Calculated properties

Calculations on the (101) surface of BiSrLi (Pnma) (top layer Li, then Bi) with r2SCAN+rVV10 yield a calculated forbidden gap width at the crystal surface of 0.68 eV.